DFT results

| Crystal | Symmetry | Functional | Calculated bandgap energy [eV] |
|---|---|---|---|
| NaTa(AsO4)2 | C2/m | HSE06 | 4.0 |